Computed values

r2SCAN+U gives Fe3 Mo2 O9 (space group P2_1, monoclinic) a formation energy of -1.74 eV atom⁻¹.

r2SCAN+rVV10 gives S5 Ta1 Y2 (space group C2/m, monoclinic) a formation energy of -1.88 eV atom⁻¹.

r2SCAN+rVV10 gives Cl7 Pr1 Zr1 (space group P4_2/mmc, tetragonal) a ρ of 2.38 g/cm^3 and a decomposition energy ΔE_d (compound minus competing phases) of 138 meV atom⁻¹.

DFT (r2SCAN) predicts that Fe1 Mn1 Ru1 Sn1 (space group I-4m2, tetragonal) has a formation energy of -0.02 eV atom⁻¹.

DFT (r2SCAN) gives Sr3LaScN4 (space group P-1) a ρ of 4.80 g/cm^3, a decomposition energy ΔE_d (compound minus competing phases) of 33 meV atom⁻¹ and a cohesive energy of 4.78 eV atom⁻¹.

hybrid DFT (HSE06) predicts that F9 Li1 Mn2 (space group P321, trigonal) has a largest atom-resolved magnetic moment of 2.43 Bohr magnetons, a saturation magnetization of 0.00 T and an energy gain of the FM state over the most stable alternative spin configuration of -7 meV per magnetic atom.

AMSET (on r2SCAN's bands) predicts that Mg5Sn3Ge2P10 (space group Pna21) has an electron drift mobility in the PV cell of 83.9 cm²/Vs and a hole mobility in the cell of 112.0 cm²/Vs.

r2SCAN+rVV10 predicts that Ge1 Sb1 Se4 (space group P-1, triclinic) has a V/N of 28.3 Å³ per atom.

diffusion Monte Carlo on cohesion (with LDA's fixed nodes, against r2SCAN+rVV10) predicts that H3 Na1 S1 Se1 (space group C2/m, monoclinic) has a cohesive energy correction ΔE_coh from diffusion quantum Monte Carlo of -0.01 eV atom⁻¹.

hybrid DFT (HSE06) gives Al1 Cd2 Sb1 Se2 (space group R3m, rhombohedral) a calculated energy band gap of 1.09 eV.

r2SCAN+rVV10 predicts that F6 N1 S2 Sb1 (space group C2/m, monoclinic) has a formation energy of -1.66 eV atom⁻¹.

r2SCAN+rVV10 gives Al3 La1 Te6 (space group P6_422, hexagonal) a formation energy of -0.82 eV atom⁻¹.